Calculated properties

Within DFT-r2SCAN, Zr2Ni2P3 (C2/m) is found to have a real permittivity ε′ at 633 nm of 3.3 and an absorptive part ε2 of the complex permittivity for 633 nm light of 17.
Within DFT-r2SCAN, Ca8PdAu2 (C2/m) is found to have a real permittivity ε′ at 633 nm of -7.7 and an absorptive part ε2 of the complex permittivity for 633 nm light of 9.3.
A15 V3Co was studied in DFT-r2SCAN, where its real permittivity ε′ at 633 nm equals -12 and its absorptive part ε2 of the complex permittivity for 633 nm light equals 45.
Within DFT-r2SCAN, IrPtZnGa (F-43m) is found to have a real permittivity ε′ at 633 nm of -0.88 and an absorptive part ε2 of the complex permittivity for 633 nm light of 16.
SrAu2Si2 (I4/mmm) was studied in DFT-r2SCAN, where its real permittivity ε′ at 633 nm equals 1.9 and its absorptive part ε2 of the complex permittivity for 633 nm light equals 11.
Within DFT-r2SCAN, Pt3Cd2Ga (R-3m) is found to have a real permittivity ε′ at 633 nm of -2.3 and an absorptive part ε2 of the complex permittivity for 633 nm light of 21.
Within DFT-r2SCAN, FeRuP (P4/nmm) is found to have a real permittivity ε′ at 633 nm of 9.5 and an absorptive part ε2 of the complex permittivity for 633 nm light of 30.
Within r²SCAN+rVV10, RhGe2Te2Se2 (C2/m) is found to have a real permittivity ε′ at 633 nm of 11 and an absorptive part ε2 of the complex permittivity for 633 nm light of 21.
Zr3RhIr2 (Immm) was studied in DFT-r2SCAN, where its real permittivity ε′ at 633 nm equals 2.7 and its absorptive part ε2 of the complex permittivity for 633 nm light equals 25.
Within DFT-r2SCAN, Zr3AlC2 MAX phase (P63/mmc) is found to have a real permittivity ε′ at 633 nm of 5.0 and an absorptive part ε2 of the complex permittivity for 633 nm light of 16.
Y3Sc4Rh4 (Immm) was studied in DFT-r2SCAN, where its real permittivity ε′ at 633 nm equals 1.2 and its absorptive part ε2 of the complex permittivity for 633 nm light equals 15.
Within DFT-r2SCAN, ErCoGa (Pnma) is found to have a real permittivity ε′ at 633 nm of 2.6 and an absorptive part ε2 of the complex permittivity for 633 nm light of 17.
L12 CrPd3 (Pm-3m) was studied in DFT-r2SCAN, where its real permittivity ε′ at 633 nm equals -11 and its absorptive part ε2 of the complex permittivity for 633 nm light equals 12.
PdGa2Al (Cmcm) was studied in DFT-r2SCAN, where its real permittivity ε′ at 633 nm equals -1.6 and its absorptive part ε2 of the complex permittivity for 633 nm light equals 36.
ScAg7Zn5 (Imm2) was studied in DFT-r2SCAN, where its real permittivity ε′ at 633 nm equals -16 and its absorptive part ε2 of the complex permittivity for 633 nm light equals 13.
Within DFT-r2SCAN, Nb3Mo2Pd (P4/mmm) is found to have a real permittivity ε′ at 633 nm of -7.4 and an absorptive part ε2 of the complex permittivity for 633 nm light of 38.